First-principles data

Calculations on monoclinic Nb₂VSe₄(010) [C2/m] (film thickness 5.2 Å) with DFT-LDA (remark: not the ground state; doubtful) yield a work function Φ of 4.9 eV.

With MS0, we obtain for tetragonal Ca₂Au₂Zn(100) [P4/mbm] (film thickness 3.7 Å) a work function Φ of 2.8 eV.

With DFT-LDA, we obtain for the (001) surface of CaInF6 [Fm-3m] (4.3 Å film) (remark: doubtful) a work function Φ of 9.2 eV.

With DFT (PBEsol), we obtain for the (100) surface of W7Ag [Cmmm] (4.7 Å film) a work function Φ of 4.3 eV.

Calculations on a film, in (111) orientation, of PdIn₂ (approximately 7 Å thick, with Cd on the outermost In sites) with HSE06 hybrid DFT (remark: doubtful) yield a work function Φ of 3.7 eV.

With r2SCAN meta-GGA, we obtain for a sheet of NbCr2Se6 [C2/m] (2 layers) a work function Φ of 5.8 eV.

Calculations on orthorhombic Fe₂CoNi₃(010) [Cmmm] (film thickness 10.4 Å) with r2SCAN meta-GGA yield a work function Φ of 4.7 eV.

Calculations on orthorhombic HfNb₂Ge(001) [Cmcm] (film thickness 6.1 Å) with HSE06 hybrid DFT yield a work function Φ of 4.2 eV.